Simulation summary

crystal; space group; method; D(EF) [per eV per atom]
intermetallic HfZr₂Ni₂; P4/mbm, tetragonal; DFT (r2SCAN); 1.01
Y7C2Bi3; Cmmm; r2SCAN+rVV10; 0.57
Sr3Cu2Au4; C2/m; DFT (r2SCAN); 0.34
GdNiAl2; Cmcm; DFT (r2SCAN); 0.45